Calculated properties

compound, space group, functional, energy of mixing from LiAg2Ga and LiAg2Zn in the Fm-3m structure [meV/atom]
Li2Ag4ZnGa, P4/mmm, SevenNet-0 (machine-learned potential), -4.939